Simulation summary

* Ba3MgO (space group Pm-3m), (111) surface, ending in O over Ba3Mg and, on the other side, ending in Ba3Mg over O: r2SCAN+rVV10 surface energy averaged over both terminations 0.60 J m⁻², mean direction-averaged surface stress (tensile positive) -0.4 N/m
* RhP3 (space group Im-3), (110) surface, ending in 2 P over 2 Rh and, on the other side, ending in P over 2 P: r²SCAN surface energy averaged over both terminations 1.46 J m⁻², mean direction-averaged surface stress (tensile positive) 0.6 N/m
* Co$_{2}$Mo$_{3}$N (space group P4$_{1}$32), (110) slab, terminated by 2 Co (out of Co$_{2}$N), with 2 Co beneath and, on the other side, terminated by N (out of Co$_{2}$N), with 2 Mo beneath: r²SCAN surface energy averaged over both terminations 2.70 J m⁻², mean direction-averaged surface stress (tensile positive) 1.9 N/m
* B$_{6}$Ba$_{7}$O$_{18}$Zr (space group R$\bar{3}$), (10$\bar{1}$1) slab, Ba-terminated, with 2 O beneath and, on the other side, BO-terminated, with O beneath: r²SCAN surface energy averaged over both terminations 0.76 J m⁻², height of occupied surface states above the valence-band maximum (VBM) 0.52 eV, mean direction-averaged surface stress (tensile positive) 0.2 N/m
* Cr$_{4}$Nb$_{2}$Si$_{5}$ (space group Ibam), (110) slab, Si-terminated, with Si beneath and, on the other side, Si-terminated, with Si and 3 Cr beneath: r²SCAN surface energy averaged over both terminations 1.93 J m⁻², mean direction-averaged surface stress (tensile positive) 1.7 N/m
* ErGeLi (space group P$\bar{6}$2m), (0001) slab, Li$_{3}$Ge$_{2}$-terminated, with Er$_{3}$Ge beneath and, on the other side, Er$_{3}$Ge-terminated, with Li$_{3}$Ge$_{2}$ beneath: r²SCAN surface energy averaged over both terminations 1.61 J m⁻², mean direction-averaged surface stress (tensile positive) 0.5 N/m
* Bi$_{5}$CaY$_{4}$ (space group Immm), (011) slab, Bi-terminated, with Y, Bi, Y, Bi, Y, Bi and Y beneath and, on the other side, Ca-terminated, with Bi beneath: r2SCAN+rVV10 surface energy averaged over both terminations 0.89 J m⁻², mean direction-averaged surface stress (tensile positive) 0.4 N/m
* MgMnV(PO4)2F2 (space group P-1), (001) surface, ending in half a plane of MgMn over O: r²SCAN surface energy averaged over both terminations 1.11 J m⁻², mean direction-averaged surface stress (tensile positive) -0.5 N/m
* AgGaTeSe (space group Cc), (11-1) surface, ending in Se over Ga and, on the other side, ending in Ag over Se: r2SCAN+rVV10 surface energy averaged over both terminations 0.46 J m⁻², mean direction-averaged surface stress (tensile positive) -0.2 N/m
* Al$_{20}$LaV$_{2}$ (space group Fd$\bar{3}$m), (111) slab, La-terminated, with 3 Al beneath and, on the other side, terminated by 3 Al, with 3 Al and 6 Al beneath: r²SCAN surface energy averaged over both terminations 1.10 J m⁻², mean direction-averaged surface stress (tensile positive) 2.2 N/m
* IrLa$_{2}$Rh$_{3}$ (space group R$\bar{3}$m), (0001) slab, Ir-terminated, with La beneath and, on the other side, La-terminated, with 3 Rh beneath: r²SCAN surface energy averaged over both terminations 1.74 J m⁻², mean direction-averaged surface stress (tensile positive) 3.2 N/m
* beta-Pt$_{2}$Si, (11$\bar{2}$1) slab, terminated by 2 Si, with 2 Pt beneath and, on the other side, Si-terminated, with Pt beneath: r²SCAN surface energy averaged over both terminations 1.44 J m⁻², mean direction-averaged surface stress (tensile positive) 3.5 N/m
* Y6In2C (space group Fm-3m), (100) surface, ending in Y2In2 over Y4C and, on the other side, ending in Y4C over Y2In2: r²SCAN surface energy averaged over both terminations 1.06 J m⁻², mean direction-averaged surface stress (tensile positive) 1.2 N/m
* NaLi2Ru6O12 (space group P-6), (11-20) surface, ending in Li (out of NaLi2) over O and, on the other side, ending in NaLi (out of NaLi2) over O: r²SCAN surface energy averaged over both terminations 1.38 J m⁻², mean direction-averaged surface stress (tensile positive) 0.1 N/m
* CaMgSr$_{2}$ (space group P4mm), (100) slab, SrCa-terminated, with SrMg beneath and, on the other side, SrMg-terminated, with SrCa beneath: r²SCAN surface energy averaged over both terminations 0.54 J m⁻², mean direction-averaged surface stress (tensile positive) 0.2 N/m
* ErPdZn (space group P$\bar{6}$2m), (0001) slab, Er$_{3}$Pd-terminated, with Pd$_{2}$Zn$_{3}$ beneath and, on the other side, Pd$_{2}$Zn$_{3}$-terminated, with Er$_{3}$Pd beneath: r²SCAN surface energy averaged over both terminations 1.34 J m⁻², mean direction-averaged surface stress (tensile positive) 0.6 N/m
* In$_{7}$Se$_{10}$ (space group R32), (11$\bar{2}$0) slab, terminated by 2 Se, with 2 In beneath and, on the other side, Se-terminated, with 2 Se beneath: r2SCAN+rVV10 surface energy averaged over both terminations 0.34 J m⁻², height of occupied surface states above the valence-band maximum (VBM) 0.23 eV, mean direction-averaged surface stress (tensile positive) -0.1 N/m
* Ag$_{8}$Al$_{4}$La (space group I4/mmm), (110) slab, terminated by 2 Ag, with 2 Ag and 2 Al beneath and, on the other side, LaAl$_{2}$-terminated, with 2 Ag beneath: r²SCAN surface energy averaged over both terminations 1.15 J m⁻², mean direction-averaged surface stress (tensile positive) 1.1 N/m
* Cr$_{3}$NPd (space group P$\bar{4}$m2), (101) slab, terminated by 2 Cr, with CrPdN beneath and, on the other side, CrPdN-terminated, with 2 Cr beneath: r²SCAN surface energy averaged over both terminations 2.16 J m⁻², mean direction-averaged surface stress (tensile positive) 1.8 N/m
* Ge$_{2}$La$_{6}$RhS$_{14}$ (space group P1), (001) slab, S-terminated, with S and La beneath: r²SCAN surface energy averaged over both terminations 0.58 J m⁻², mean direction-averaged surface stress (tensile positive) 1.2 N/m
* Mo$_{2}$O$_{6}$V (space group P4$_{2}$/mnm), (001) slab, VO$_{2}$-terminated, with Mo beneath and, on the other side, Mo-terminated, with 2 O beneath: r²SCAN surface energy averaged over both terminations 1.60 J m⁻², mean direction-averaged surface stress (tensile positive) -0.7 N/m
* As$_{8}$Au$_{3}$Nd$_{10}$O$_{10}$ (space group I4/m), (213) slab, Au-terminated, with As beneath and, on the other side, As-terminated, with As and 5 O beneath: r²SCAN surface energy averaged over both terminations 0.84 J m⁻², mean direction-averaged surface stress (tensile positive) 1.5 N/m
* CaLa$_{2}$Se$_{4}$ (space group I$\bar{4}$2d), (101) slab, terminated by a half layer of La, with Se and Ca beneath: r2SCAN+rVV10 surface energy averaged over both terminations 0.91 J m⁻², depth of empty surface states below the conduction band minimum 0.26 eV, mean direction-averaged surface stress (tensile positive) -0.1 N/m
* Sr2AuAl7 (space group P4mm), (001) surface, ending in half a plane of Sr over Al: r²SCAN surface energy averaged over both terminations 1.14 J m⁻², mean direction-averaged surface stress (tensile positive) 0.7 N/m